DFT results

* amorphous Si3N4 film surface with NH2 and NH site densities of 4.3 and 4.3 nm⁻², respectively, reaction [C5H9O2]* + HfCp(NMe2)3 → NMe2* + [C5H9O2]Hf(C5H5)(NMe2)2 (HfCp(NMe2)3 = (cyclopentadienyl)tris(dimethylamido)hafnium) at a full inhibitor layer of pivalic acid (bound by tBuCOOH + NH2* → C5H9O2* + NH3; 3.4 per nm²), less one molecule per cell,, surface cell area 1.16 nm², p = 10 Pa: transition-state theory on rev-vdW-DF2//r²SCAN+rVV10 (remark: not checked against measurements; from a constrained structure, not a true saddle; its edge-sharing tetrahedra may be unusually reactive; one patch of a glass that a learned potential made; the slab has a lower form; with estimated vibrations) log10 of the rate constant of the reaction from the adsorbed state in s⁻¹ (250 °C) -33.1
* bare W(110), reaction [C5H4N]* + Hf(NMe2)4 → NMe2* + [C5H4N]Hf(NMe2)3* (Hf(NMe2)4 = tetrakis(dimethylamido)hafnium) at a full inhibitor layer of pyridine (bound by pyridine → C5H4N* + ½ H2; 4.7 per nm²), 1.48 nm² cell, gas at 10 Pa: transition-state theory on rev-vdW-DF2//r²SCAN+rVV10 (remark: not checked against measurements; from a constrained structure, not a true saddle; with estimated vibrations) log10 of the rate constant of the reaction from the adsorbed state in s⁻¹ (250 °C) -34.7
* amorphous Al2O3 with 7.2 OH per nm², carrying the product of Mo(cht)(CO)3 → Mo(cht)(CO)2* + CO, reaction Mo(cht)(CO)2* + H2 → Mo(cht)(CO)(H2)* + CO, surface cell area 1.11 nm², p = 10 Pa: transition-state theory on optB88-vdW//r²SCAN+rVV10 (remark: not checked against measurements; one patch of a glass that a learned potential made; the ligand could probably leave far faster unaided; the slab has a lower form) log10 of the rate constant of the reaction from the adsorbed state in s⁻¹ (250 °C) -4.2
* methylated a-SiO2 slab modeling SiOCH, bearing 2.8 Si-CH3 groups and 1.4 OH groups per nm², reaction tBuCOOH → O2CtBu* + H* (by O-H scission, opening one of the surface's Si-O bonds; tBuCOOH = pivalic acid), surface cell area 1.45 nm², p = 10 Pa: transition-state theory on ωB97M-V//r²SCAN+rVV10 (remark: r2SCAN+rVV10 missed its lab check on sticking probabilities; one patch of a glass that a learned potential made; the slab may have a lower form; with estimated vibrations) log10 of the rate constant of the reaction from the adsorbed state in s⁻¹ (250 °C) 0.8